Simulation summary

At the r2SCAN level, the (010) Ba(PF$_6$)F surface [P$\bar{1}$, #2] (F-terminated, with F and Ba beneath) shows a specific surface energy of 0.37 J m-2.